When He at an interstitial site in Sc<sub>6</sub>CN<sub>2</sub> (space group #12) is calculated with r2SCAN meta-GGA, the binding energy of a single interstitial He atom is -1.78 eV, the excess volume of the cell with one added He atom over the pristine cell is 4.9 Å3 and the total magnetic moment of the cell with one extra He atom relative to the pristine cell is 0.00 Bohr magnetons. We ran r2SCAN meta-GGA on the (310) face of intermetallic La<sub>2</sub>MgNi<sub>2</sub> (space group #127) (spin-paired calculation) and found that its workfunction is 3.0 eV. We ran HSE06 hybrid DFT on Ag2HgSnTe3S (space group Cm, No. 8) and found that its computed E<sub>g</sub> (direct) is 0.56 eV and its computed band gap including spin-orbit coupling is 0.40 eV. When BaMg11Al (space group C2/m) is calculated with r2SCAN meta-GGA, the formation energy is -0.1 eV per atom. We ran r2SCAN meta-GGA on C15 YRh<sub>2</sub> and found that its net magnetization is 0.0 μB/atom. We ran r2SCAN meta-GGA on 6H-Ba<sub>3</sub>ZnIr<sub>2</sub>O<sub>9</sub> and found that its B<sub>0</sub> is 125 GPa. We ran r2SCAN meta-GGA on AgCuCdSiS<sub>4</sub> (space group #7) and found that its average volume per atom is 21 Å³ per atom. We ran r2SCAN meta-GGA on the (001) surface of Ni5Pt2 (space group C2/m) and found that its γ<sub>surf</sub> is 2.3 J/m^2. When orthorhombic perovskite CaTiO<sub>3</sub> is calculated with HSE06 hybrid DFT, the net magnetization is 0.0 μB/atom. When pseudobrookite Fe<sub>2</sub>TiO<sub>5</sub> is calculated with r2SCAN meta-GGA, the shear modulus G is 70 GPa and the elastic modulus is 187 GPa. We ran r2SCAN meta-GGA on Sn<sub>11</sub>OsO<sub>24</sub> (tin osmium oxide) (space group #47) and found that its net magnetization is 0.0 μB/atom. When Ag<sub>24</sub>CuSb<sub>7</sub>O<sub>32</sub> (space group #1) is calculated with r2SCAN meta-GGA, the average volume per atom is 14 Å³ per atom.